the (010) Pt2Mo-type Ni₂V surface (thickness t = 3.5 Å) was studied in PW91, where its electron work function equals 4.28 eV. Within MACE-MPA-0+D3(BJ) (machine-learned potential), a neutral Ge vacancy (site 2 of 2) in Ge3N4 (P31c) (28-atom cell, N-rich) is found to have a formation enthalpy of 8.49 eV. Within PBEsol, the (001) rock-salt LaS surface (Fm-3m) (thickness t = 8.7 Å) is found to have an electron work function of 2.25 eV. In experiments on LaS (phase not stated), the work function is 3.73 eV (1500 K, thermionic emission). the (110) HfN₃NbTi surface (I4mm) (thickness t = 6.6 Å) was studied in PBEsol, where its DOS within ~0.2 eV of EF equals 0.458 states/eV per atom. Within revPBE, a neutral vacancy on the Ti sublattice (site 1 of 2) in ordered Ba₀.₅Sr₀.₅TiO₃ (Cm) (calculated in a cell of 30 atoms) is found to have a net magnetic moment of the simulation cell (spin only) of 4 μB and a highest spin magnetic moment among all atomic sites of 0.688 μB. Within PBEsol, the (11-20) surface of Gd2O2Se (P-3m1) (3.9 Å film) is found to have a highest spin magnetic moment among all atomic sites of 6.772 μB. Within PBEsol, ordered Mg₀.₂₅Zn₀.₇₅S₀.₇₅Se₀.₂₅ (R3m) is found to have a lattice constant a of 3.888 Å and a c-axis length of 38.19 Å. Fe (Fm-3m) was studied in PBEsol (remark: doubtful), where its K0 equals 320 GPa. Measurements on Fe (Im-3m) find a bulk modulus of 165 GPa. the (110) NbP surface (I4₁md) (thickness t = 3.5 Å) was studied in PBE, where its mean NN distance equals 2.462 Å, its film thickness t from the outermost nuclear positions equals 2.794 Å and its minimum nearest-neighbour distance equals 2.440 Å. A Mg-on-Li substitution in CLi (Immm) (doped at 1 in 32, biaxially strained by -1% in the (001) plane) was studied in PBEsol (remark: doubtful: it includes the strain energy of another functional's geometry), where its substitution energy E_sub equals 0.92 eV. Within r2SCAN, a Mo-on-Ti substitution (site 2 of 2) in ordered Zr₀.₂Ti₀.₈N (C2/m) (substitution level 1/12) is found to have a lattice constant a of 10.12 Å, a lattice parameter b of 3.056 Å, a c-axis length of 7.483 Å, an avg. dopant–NN distance (6 neighbors) of 2.209 Å and a relative change in volume per atom of 0.298 %. Within PET-OMAD-S (machine-learned potential), a neutral Ag-on-Ge antisite in Li2Ag4SnGe (R-3m) (32-atom cell, from the pure elements) is found to have a formation enthalpy of 0.16 eV.